With MS1, we obtain for Ca<sub>3</sub>SeC<sub>3</sub> in Cmmm, No. 65 (uniaxial [010] strain of +1%) a calculated smallest direct gap of 0.724 eV.
Calculations on Cd2GeS4 in I-42m (on the lattice of Co2GeS4) with r2SCAN+rVV10 yield a calculated smallest direct gap of 2.058 eV.
Calculations on SnCaS<sub>2</sub> in P4/nmm, No. 129 (starting structure Pmn2_1) with r²SCAN yield a calculated smallest direct gap of 0.666 eV.
Calculations on In2Al3As5 in I-4m2 with DD-PBE0+SOC yield a calculated smallest direct gap of 1.253 eV.